CH<sub>2</sub>CHCHCH(a) → CHCHCHCH(a) + H(a) on the Ru(0001) facet by rev-vdW-DF2 (remark: this method missed its lab check) => activation barrier from the adsorbed reactant 0.32 eV
gaseous MnI2, name: manganese diiodide by ωB97M-V//ωB97X-D3(BJ) (remark: not checked against measurements; probably a little low, as the bonds to iodine come out too short) => vertical electron affinity 1.80 eV, anion vertical detachment energy 1.83 eV